Calculated properties

crystal	space group	system	functional	remark	result
gaseous SiN	-	name: silicon mononitride	B2GP-PLYP-D3(BJ)//ωB97X-D3(BJ)	not checked against measurements	IE_v 10.13 eV; vertical electron affinity EA_v 3.21 eV
a Si dangling bond (backed by two Si and one O) near the interface of SiO2 on Si(001)	-	1.2 Å into the Si from interface 1, total charge 0, reaction: Si-H + H2O → Si-OH + H2	r2SCAN	one path at one site in one model; the products have a lower arrangement; only H's modes are counted; not checked against measurements	ZPE correction to Ea,fwd with ordinary hydrogen (protium) -0.169 eV; ZPE(TS) − ZPE(initial state), D isotope -0.119 eV; zero-point vibrational energy correction to the reverse activation barrier, ordinary hydrogen (¹H) -0.058 eV; zero-point vibrational energy correction to the reverse activation barrier, deuterium isotope -0.041 eV; change in reaction energy due to zero-point energy, for hydrogen -0.111 eV; ΔE_ZPE (reaction, D) -0.079 eV
gaseous TiCl(OMe)	-	name: chloro(methoxo)titanium	B2GP-PLYP-D3(BJ)//ωB97X-D3(BJ)	not checked against measurements	IE_v 7.36 eV; first adiabatic ionization energy 7.12 eV
amorphous InGaZnO4 with a low mass density of 5.53 g cm⁻³	-	O atom (bonded to 2 Ga and 1 Zn; 3.43 Å from the defect) at an O vacancy holding one H (charge +1; as H on metal; the missing O was bonded to 2 In and 1 Ga; nearest metals In at 2.0 Å, In at 2.2 Å, Ga at 2.9 Å, Ga at 3.1 Å and Zn at 3.2 Å)	r2SCAN	not checked against measurements; a learned potential made the glass; without the cell's charged background, about 0.2 eV higher per unit of positive charge; with the core hole its sign may differ	initial-state chemical shift of the O 1s binding energy from its mean in the defect-free film -0.27 eV; O 1s binding energy shift without final-state effects, relative to the same atom in the absence of the defect 0.22 eV
SiC	F-43m	nitrogen on a silicon site at a coherent twin boundary (CTB) on (111), a rotation twin, charge +1	HSE06 on r²SCAN geometries	not checked against measurements	dopant segregation energy at the site closest to the fault plane, taken from the side of the polar fault with the lower dopant energy, negative values meaning segregation is favored 0.143 eV; dopant segregation energy at the most favorable site near the fault, taken from the side of the polar fault with the lower dopant energy, negative values meaning segregation is favored -0.003 eV
gaseous GeHEt3	-	name: triethylgermane	B2GP-PLYP-D3(BJ)//ωB97X-D3(BJ)	not checked against measurements	IE_v 9.50 eV; first adiabatic ionization energy 8.59 eV
first transition state in the aqueous cleavage of the Ge-Si bond of Ge(SiH3)(OH)2-SiH3 (a cluster model of SiGe) by HF with HCl	-	3 further explicit waters, etchant at 1 mol/L, its parts already together, associative path; at this point: Ge-F forms and H transfer	B3LYP-D4/C-PCM	-	length of the Ge–Si bond to the leaving group 2.385 Å; imag. freq. (abs. value) 125 cm^-1; incipient Ge–F bond length 2.314 Å; angle of the bond being formed to the leaving-group bond 82 degrees
gaseous CoOBr2	-	name: dibromooxocobalt	ωB97M-V//ωB97X-D3(BJ)	-	change in anion energy upon geometry optimization from the neutral structure -0.61 eV
SiC on Mo(110)	-	-	rev-vdW-DF2	-	adsorbate net charge from Bader charge analysis -1.10 e; ΔΦ upon adsorption (1 adsorbate per 1.12 nm²) 0.08 eV; highest-frequency harmonic mode of the adsorbate 641 cm^-1
isolated neutral Li–Ni atom pair	-	lowest electronic state found, relative to the separate atoms	scalar-relativistic LDA	not checked against measurements	V(r = 0.7 Å) 56.62 eV; V(r = 0.8 Å) 31.52 eV; V(r = 0.9 Å) 17.42 eV; V(r = 1 Å) 9.571 eV; V(r = 1.1 Å) 5.179 eV; V(r = 1.2 Å) 2.678 eV
AlN (aluminum nitride)	F-43m	substitutional Zr on the Al site at the (111) intrinsic stacking fault, charge +1	r²SCAN (VASP)	-	zirconium Bader net charge at the nearest site to the fault plane 2.3 e; closest zirconium–nitrogen contact at the position nearest the plane of the fault 2.039 Å; distance of the Zr atom from its nominal position when occupying the site nearest the fault plane 0.05 Å; zirconium Bader net charge away from the fault (bulk-like site) 2.3 e; shortest Zr–N bond length far from the fault 2.039 Å; off-center displacement of Zr far from the fault 0.01 Å
gas-phase reaction CuBr → Cu + Br	-	-	ωB97M(2)//PBE0-D3(BJ)	-	BDE at 298 K 324.1 kJ/mol
diamond cubic Si	-	In–O complex (In_Si–O_i), charge +1, Cs symmetry	RPBE at r²SCAN's lattice	the structure may be metastable in r2SCAN	⟨d(O–Si)⟩ (defect O, 2 neighbors, 64-site cell, 1 k-point) 1.673 Å
anatase-phase TiO2 with 1 Pb substituted for Ti and 1 O atom removed in a cell of 16 formula units	-	lowest arrangement found, stress-free, space group Pm	r²SCAN+rVV10	not checked against measurements	relative contribution of O orbitals to the VB edge 0.74; relative contribution of Pb orbitals to the VB edge 0.20; relative contribution of Ti orbitals to the VB edge 0.06; Ti-projected weight of the conduction band edge 0.97
free-standing HfO2 slab (parent phase: tetragonal P42/nmc, orientation: (101), cation layers: 5)	-	indexed on a 3.6 × 3.6 × 5.2 Å cell, with 1 × (O replaced by 2 Cl) on each face per 45 Å² cell	r²SCAN+rVV10	not checked against measurements; the k-mesh can miss a band edge	ionisation potential averaged over the two faces 7.86 eV; mean of the top- and bottom-surface EAs 3.51 eV; calculated E_gap (counting any surface states) 4.3 eV
reaction Mo((CH3)3CNH)(NH)* + H* → Mo(NH)* + (CH3)3CNH2* on Mo/N-terminated β-Mo2N(001)	-	-	harmonic transition-state theory on optB88-vdW//rev-vdW-DF2	the same calculation in rev-vdW-DF2 missed its lab check on barriers; only an estimate, as no saddle converged	log10 of the forward rate constant in site⁻¹ s⁻¹ at 200 °C and unit coverages -10.8; log10 of the forward rate constant in site⁻¹ s⁻¹ at 300 °C and unit coverages -6.7; log10 of the forward rate constant in site⁻¹ s⁻¹ at 400 °C and unit coverages -3.7
AlH3 adsorbed on Ir(111)	-	-	rev-vdW-DF2	a bond is so stretched that an adsorbate may be little more than its pieces	change in zero-point energy upon adsorption 0.1 eV; adsorbate net charge from Bader charge analysis 1.06 e; ΔΦ upon adsorption (1 adsorbate per 1.03 nm²) -0.25 eV; highest-frequency harmonic mode of the adsorbate 2000 cm^-1
gas-phase reaction Ru(CO)4 → Ru(CO)3 + CO	-	-	ωB97M(2)//PBE0-D3(BJ)	this method missed its lab check	BDE at 298 K 171.9 kJ/mol
H-covered In0.5Ga0.5P(001)-2×2	-	reaction InCH3(g) + H* → InH(CH3)* (insertion in a surface bond) at a surface P atom, one H on each dimer, 1.28 nm² cell	rev-vdW-DF2//r²SCAN+rVV10	not checked against measurements; one random arrangement of the alloy	energy of adsorption before reaction, with negative values for bound states -0.74 eV; reaction energy from separated reactants to product -0.97 eV
Cu2O(100) surface bearing 5.6 bridging OH groups per nm², representing the native oxide of copper	-	reaction HfCpCl3 → Hf(C5H5)Cl2* + Cl* (with one of the surface's OH pulled off it and onto the Hf, so that the unit has no bond to the surface; HfCpCl3 = trichloro(cyclopentadienyl)hafnium), 1.43 nm² cell, gas at 10 Pa	transition-state theory on rev-vdW-DF2//r²SCAN+rVV10	this method missed its lab check on sticking probabilities; an approximate top, which may be no true saddle; includes a rearrangement of the surface; with estimated vibrations	lg(k/s⁻¹) for the reaction starting from the adsorbed state, 250 °C 12.5
the gas-phase ion-pair formation e⁻ + AcOEt → OEt⁻ + CH3CO⁺ + e⁻	-	parent molecule: ethyl acetate	PBE0-D3(BJ)//ωB97X-D3(BJ)	not checked against measurements	0 K thermochemical threshold energy 9.66 eV
gas-phase dissociative electron attachment e⁻ + Hf(NMe2)(OH)2 → Hf(NMe2)(OH) + OH⁻	-	-	r²SCAN-D4//ωB97X-D3(BJ)	not checked against measurements	0 K thermochemical threshold energy 4.24 eV
Hf-doped wurtzite ZnO with Hf on 4.17% of cation sites and charge-compensating vacancies on 4.17% of cation sites	-	stress-free, one quasi-random Zn44Hf2O48 cell, single domain	HSE06	not checked against measurements	e33 piezoelectric coefficient 0.72 C m⁻²; e31 piezoelectric coefficient -0.53 C m⁻²; e15 piezoelectric coefficient -0.40 C m⁻²; piezoelectric stress constant e31,f of a clamped thin film -0.97 C m⁻²
AlN in the flat-layer P6_3/mmc-type hexagonal structure (planarity imposed), 16.7% of cation sites occupied by Ga	-	stress-free, one quasi-random Al40Ga8N48 cell	r²SCAN+rVV10	-	unit-cell volume per cation site 19.82 Å³; c/a lattice parameter ratio 1.282